Calculated properties

| crystal | symmetry | case | method | remark | formation energy per atom [eV atom⁻¹] |
|---|---|---|---|---|---|
| BeZnSiGeAs4 | C2 | C2 order | HSE06 | - | -0.3 |
| Co2NiCu2 | R-3m | - | PBEsol | - | 0.1 |
| CrPSe3 | C2/m | - | rev-vdW-DF2 | - | -0.2 |
| GeBi2Sb2Se7 | P-3m1 | - | rVV10 | - | -0.3 |
| Y2TaMoCSi2 | Cm | - | PBEsol | - | -0.6 |
| Ta7Pd6 | R-3m | - | MACE-MPA-0 (machine-learned potential) | - | -0.2 |
| Pb3S2Te | P-3m1 | P3m1 order with 17% unlike pairs | MACE-MPA-0 (machine-learned potential) | - | -0.5 |
| Sc2PtAl4Ge2 | I4/mmm | - | MS-B86bl | doubtful: it includes the strain energy of another functional's geometry | -0.7 |
| Mn3Pt | Pm-3m | - | PBEsol | not the ground state | -0.1 |
| NbRu4Al3 | Cmmm | - | PET-MAD-S 1.6 (machine-learned potential) | - | -0.7 |
| ScZrP2 | P4/mmm | - | HSE06 | doubtful: it includes the strain energy of another functional's geometry | -1.6 |
| CaLi4P2 | Cmmm | - | RPA@r2SCAN | - | -0.6 |
| K5AuCl4 | C2/m | - | r2SCAN-L | doubtful: it includes the strain energy of another functional's geometry | -1.8 |
| Mg4Pt3Al | P4/mmm | - | AM05 | doubtful: it includes the strain energy of another functional's geometry | -0.6 |
| PtPd5As | P4/mmm | - | HSE06 | doubtful: it includes the strain energy of another functional's geometry | -0.3 |
| C8H18N2Te4 | C2/m | - | SevenNet-l3i5+D3(BJ) (machine-learned potential) | doubtful: it relaxed to a cell whose proportions differ from the given one's by over 8% | 0.0 |
| LaPdAl5 | P4/mmm | - | vdW-DF3-opt1 | - | -0.5 |
| TiIrRhGa | I-4m2 | - | PBEsol | - | -0.9 |
| CsCuC2 | P4/mmm | - | LDA | doubtful: it includes the strain energy of another functional's geometry | 0.4 |
| Au5AsS4 | P-1 | - | r2SCAN | doubtful: it includes the strain energy of another functional's geometry | 0.0 |
| Mn2Ni2Al7 | C2/m | - | r2SCAN | doubtful: the cells may be in different spin or electronic states, so their differences needn't come from the stated change | -0.3 |
| FeRhCu2 | P4/mmm | - | WC | doubtful: it includes the strain energy of another functional's geometry | 0.1 |
| Ti4PdCu | P4/mmm | - | vdW-DF3-opt1 | - | -0.3 |
| PbSnSTe | I-4m2 | - | r2SCAN+rVV10 | - | -0.4 |
| TlBiS2 | R3m | - | PBEsol | - | -0.4 |
| Fe2TlS2 | I4/mmm | - | PBEsol | - | -0.5 |
| HgCd7S6Se2 | P3m1 | - | SCAN | - | -0.7 |
| BaCuNiF6 | C2 | - | PBEsol | - | -2.3 |
| NaLiZnS2 | P3m1 | - | PBEsol | - | -1.1 |
| SnHg3Se4 | I-42m | - | HSE06 | - | -0.2 |
| VIr4Ni3 | I4/mmm | - | HSE06 | - | -0.1 |
| CrFe2Si3 | Cmmm | - | r2SCAN | - | -0.1 |